Simulation summary

NbSi4TiV2 in Pmmm
functional: DFT (PBEsol)
longest center-to-vertex distance in the Nb coordination polyhedron: 2.901 Å